Q: What does GW (G0W0 from HSE06) give for Ba3In2O6 [I4/mmm]?
A: The theoretical minimum vertical band gap is 3.078 eV.

Task: estimate the rVV10 result for SnPt2S6 [C2/m].
Answer: enthalpy of formation -0.49 eV/atom